First-principles data

1. c-In2O3, aluminum–aluminum complex (Al(In)–Al(In)), charge +1, spin 1/2, on the In site with 6 O at a mean 2.18 Å and the In site with 6 O at a mean 2.19 Å, about C1 symmetry, nucleus: In with 6 O at 2.11 to 2.32 Å, 2.32 Å from the atom with the most spin: DFT-HSE06 (remark: the isotropic part lacks core polarization) isotropic ¹¹⁵In hyperfine coupling a -244 MHz, axial ¹¹⁵In hyperfine coupling b (A∥ = a + 2b) -6.33 MHz